First-principles data

- Pt₂Ni₈Ga (C2/m), (001) surface plane, 10.9 Å thick: HSEsol vacuum work function 4.61 eV
- Ca₂Ni (Pnma), (010) surface plane, 3.9 Å thick: GGA-PBEsol vacuum work function 2.93 eV
- RhPd (P-3m1), (10-10) surface plane, 9.4 Å thick: r²SCAN vacuum work function 5.07 eV
- SrAu5Ga (I-4m2), (100) surface, 7.1 Å film: HSE vacuum work function 4.41 eV
- NiHfAs₂, (001) film, ca. 13 Å thick, in the ordered crystal's own setting, outermost As sites occupied by Bi: LDA vacuum work function 4.21 eV
- TiCu₈ (I4/mmm), (100) surface plane, 7.7 Å thick: OFR2 vacuum work function 4.57 eV
- ZrCoSi (P2₁/m), (010) surface plane, 7.5 Å thick: LDA vacuum work function 4.46 eV
- MnNi₂ (I4₁/amd), (001) surface plane, 5.4 Å thick: PBEsol+SOC vacuum work function 4.83 eV
- RuPd₅GeSi₂ (Amm2), (110) surface plane, 3.5 Å thick: r²SCAN vacuum work function 4.56 eV
- Nb₂W₃Mo₄ (P-3m1), (10-10) surface plane, 7.7 Å thick: r²SCAN vacuum work function 4.04 eV
- PtTa₂S₂Se₄, sheet: SOGGA (remark: doubtful) vacuum work function 5.16 eV
- Pt₂Au (P-3m1), (0001) surface plane, 7.0 Å thick: SG4 vacuum work function 5.94 eV
- YPd₂Ga (Pnma), (100) surface plane, 10.9 Å thick: optPBE-vdW vacuum work function 4.52 eV
- Ta₄InSe₄S₄ (F-43m), (001) surface plane, 15.6 Å thick: TM vacuum work function 4.67 eV
- Ru₄Pt (P6₃/mmc), (10-10) surface plane, 4.7 Å thick: r²SCAN+rVV10+SOC vacuum work function 5.16 eV
- ordered Hf₀.₂₅Zr₀.₇₅Sb₀.₅P₀.₅ (P3m1), (11-20) surface plane, 5.7 Å thick: r²SCAN vacuum work function 4.14 eV
- MgPtIn, (100) film, t ≈ 14 Å, outermost In atoms replaced with Sn: HSE vacuum work function 4.01 eV
- IrCu₂ (P-3m1), (0001) surface plane, 6.3 Å thick: r²SCAN vacuum work function 5.13 eV
- Nb₃CN₂ (P-62m), (10-10) surface plane, 17.8 Å thick: GGA-PBEsol vacuum work function 3.96 eV
- SrAu₅Zn (I-4m2), (100) surface plane, 7.1 Å thick: r²SCAN vacuum work function 4.46 eV
- Zr₂Zn₃ (Fdd2), (100) surface plane, 9.3 Å thick: r²SCAN+SOC vacuum work function 3.76 eV
- WPtCu (P4/nmm), (100) surface plane, 5.5 Å thick: r²SCAN+rVV10 vacuum work function 4.76 eV
- Zr3Fe2Au (P4/mmm), (101) surface, 5.9 Å film: GGA-PBEsol vacuum work function 4.01 eV
- CaLaYAg (P4mm), (110) surface plane, 10.2 Å thick: r²SCAN+D3(BJ)-ATM vacuum work function 2.93 eV
- EuOBr (P4/nmm), (100) surface plane, 9.9 Å thick: GGA-PBEsol vacuum work function 5.21 eV
- Sc₄Rh₅In (P4/mmm), (101) surface plane, 12.6 Å thick: vdW-DF2 vacuum work function 3.13 eV
- Ti4CrAlC2 (P-6m2), (11-20) surface, 7.5 Å film: r²SCAN (remark: doubtful) vacuum work function 3.33 eV
- Zr₄SiC₂P (P-6m2), (11-20) surface plane, 6.7 Å thick: GGA-PBEsol vacuum work function 3.17 eV
- YRh2B2C (I4/mmm), (100) surface, 9.4 Å film: HSEsol vacuum work function 4.29 eV
- BaZn, (110) film, with a thickness of about 11 Å: MS-PBEl vacuum work function 2.31 eV
- Rh2ZnIn5 (P42/m), (001) surface, 3.6 Å film: r²SCAN vacuum work function 4.05 eV
- MgCo₄Ge₆ (I-42m), (001) surface plane, 8.6 Å thick: vdW-DF3-opt2 (remark: doubtful) vacuum work function 5.10 eV